DFT results

At the PBEsol ΔSCF on r2SCAN+rVV10 geometries level, a C atom (in C6H16NSi; bonded to H, N and 2 C; one of 2 alike) of reacted SiH3(NiPr2) (split into C6H16NSi (on Cu) and H (on Cu)) on bare Cu(100) (coverage 0.99 per nm²) (remark: its lab check passed, but had no case like this; other products may be lower; the hole is probably overscreened in this small cell) shows a C 1s binding energy (referenced to the Fermi level, calibrated to one measured line) of 285.56 eV.
According to PBEsol ΔSCF on r2SCAN+rVV10 geometries, a C atom (in C5HF6O2; bonded to H and 2 C) of reacted hexafluoroacetylacetone (enol) (split into C5HF6O2 (on Hf) and H (on O)) on hydroxylated m-HfO2(001) at a bridging OH coverage of 7.6 nm⁻² (surface concentration Γ = 0.95 nm⁻²) (remark: its lab check passed, but had no case like this; other products may be lower) has a BE(C 1s) relative to E_vac of the surface prior to adsorption (single-line experimental calibration) of 289.82 eV.
According to PBEsol ΔSCF on r2SCAN+rVV10 geometries, a C atom (in a molecule with no bond to the surface; bonded to H, 2 C and Zr; one of 5 alike) of intact adsorbed ZrCp(NMe2)3 on α-cristobalite SiO2(101) with OSiMe3 and OH coverages of 2.4 and 2.4 nm⁻² (surface concentration Γ = 0.61 nm⁻²) (remark: its lab check passed, but had no case like this; one of several forms of this termination) has a BE(C 1s) relative to E_vac of the surface prior to adsorption (single-line experimental calibration) of 289.14 eV.
At the PBEsol ΔSCF on r2SCAN+rVV10 geometries level, a C atom (in C5H2F6O2; bonded to O and 2 C) of reacted hexafluoroacetylacetone (enol) (inserted into a surface Si-Si bond) on (2×1)-reconstructed Si(100) surface with each dimer atom capped by one F (surface concentration Γ = 0.85 nm⁻²) (remark: its lab check passed, but had no case like this; other products may be lower) shows a BE(C 1s) relative to E_vac of the surface prior to adsorption (single-line experimental calibration) of 292.45 eV.
According to PBEsol ΔSCF on r2SCAN+rVV10 geometries, a C atom (in C5H5MgO3; bonded to H and 2 C; C-C 1.36 to 1.46 Å) of the adsorbed product of the step O-Mg(C5H5)* + O3 → O-Mg(C5H5O3)* (earlier: MgCp2 binds at O-H and loses Cp as CpH) on (111) facet of MgO, hydroxylated to 13.1 bridging OH per nm² (surface concentration Γ = 1.09 nm⁻²) (remark: its lab check passed, but had no case like this; the product may have lower forms) has a BE(C 1s) relative to E_vac of the surface prior to adsorption (single-line experimental calibration) of 287.86 eV.
According to RPBE ΔSCF on r2SCAN+rVV10 geometries, a C atom (bonded to H and 2 C, and to 3 Ru of the surface; one of 2 alike) of intact adsorbed NiCp2 on clean Ru(0001) surface (surface concentration Γ = 0.99 nm⁻²) (remark: its lab check passed, but had no case like this; partly dissociated, with a bond stretched by over 18%) has a C 1s binding energy (referenced to the Fermi level, calibrated to one measured line) of 284.64 eV.
At the HSE06 ΔSCF on r2SCAN+rVV10 geometries level, a C atom (in C2H5Zn; bonded to 2 H, C and Zn) of the adsorbed product of the step O-H* + ZnEt2 → O-ZnEt* + C2H6 on β-Si3N4(0001) with 6.0 OH and 6.0 NH per nm² (coverage 0.67 per nm²) (remark: its lab check passed, but had no case like this; the surface is metastable, as it has a lower form; the product may have lower forms) shows a BE(C 1s) relative to E_vac of the surface prior to adsorption (single-line experimental calibration) of 289.64 eV.
According to HSE06 ΔSCF on r2SCAN+rVV10 geometries, a C atom (bonded to H, O and C, and to O of the surface) of intact adsorbed butanal on hydroxylated m-ZrO2(-111) at a bridging OH coverage of 4.5 nm⁻² (surface concentration Γ = 0.75 nm⁻²) (remark: its lab check passed, but had no case like this; a bond of the surface opens) has a BE(C 1s) relative to E_vac of the surface prior to adsorption (single-line experimental calibration) of 292.44 eV.
At the r2SCAN ΔSCF on r2SCAN+rVV10 geometries level, a C atom (in C2H4; bonded to 2 H and C, and to Ir of the surface; one of 2 alike) of the adsorbed product of the step Et* → CH2=CH2* + H* (earlier: Et is adsorbed alone) on bare Ir(111) (coverage 0.98 per nm²) (remark: the product may have lower forms) shows a C 1s binding energy (referenced to the Fermi level, calibrated to one measured line) of 282.95 eV.
At the PBEsol ΔSCF on r2SCAN+rVV10 geometries level, a C atom (in a molecule with no bond to the surface; bonded to 3 C and Hf; one of 2 alike) of intact adsorbed Hf(MeCp)2Me(OMe) on hydroxylated α-Al2O3(0001) termination with 15.3 μ-OH/nm² (surface concentration Γ = 0.73 nm⁻²) (remark: its lab check passed, but had no case like this) shows a BE(C 1s) relative to E_vac of the surface prior to adsorption (single-line experimental calibration) of 289.25 eV.
According to RPBE ΔSCF on r2SCAN+rVV10 geometries, a C atom (in C8H20N2Si; bonded to H, N and C, and to 3 Mo of the surface) of reacted SiH2(NEt2)2 (split into C8H21N2Si (on Mo) and H (on Mo)) on bare Mo(110) (coverage 0.65 per nm²) (remark: its lab check passed, but had no case like this; other products may be lower) has a C 1s binding energy (referenced to the Fermi level, calibrated to one measured line) of 285.24 eV.
According to RPBE ΔSCF on r2SCAN+rVV10 geometries, a C atom (bonded to H and 2 C, and to 2 W of the surface; C-C 1.45 to 1.47 Å, C-surface W 2.37 to 2.52 Å) of intact adsorbed benzotriazole on clean W(110) surface (surface concentration Γ = 0.88 nm⁻²) (remark: its lab check passed, but had no case like this) has a C 1s binding energy (referenced to the Fermi level, calibrated to one measured line) of 284.93 eV.